First-principles data

Task: estimate the HISS result for Au2 La1 Si2 in #129.
Answer: electronic density of states near the Fermi level (within about 0.2 eV) 0.217 states/eV per atom

Q: What does r²SCAN give for NbRu5CuAl5 in I-4m2?
A: The cell volume per atom is 14 Å^3/atom.

Task: estimate the PET-OMat-S (machine-learned potential) result for Ba1 O3 Zr1 in #148.
Answer: bulk modulus K 96 GPa

Q: What does r²SCAN+rVV10 give for PdNb2S6 in C2/m (at 1.5 GPa)?
A: The calculated energy gap is 0.0 eV.

Task: estimate the r²SCAN+rVV10 result for Mo1 Re1 Se6 Ti1 in #8.
Answer: shortest Re–X distance (X in the first shell) 2.506 Å and longest Re–neighbour distance in the first coordination sphere 2.526 Å

Task: estimate the MACE-MPA-0 (machine-learned potential) result for Ga6 Mo1 Nb1 in #123 (remark: without LO-TO splitting).
Answer: top zone-centre optical mode 230 cm^-1

Task: estimate the PET-OMAD-S (machine-learned potential) result for Be1 Cd1 Mg1 S4 Zn1 in #82 (remark: without LO-TO splitting).
Answer: top zone-centre optical mode 502 cm^-1

Q: What does GGA-PBEsol give for Cd3 Mg1 S3 Se2 Zn1 in #8 (Cm ordering, 42% unlike pairs) (remark: doubtful: it relaxed to a cell whose proportions differ from the given one's by over 8%)?
A: The cell volume per atom is 24 Å^3/atom.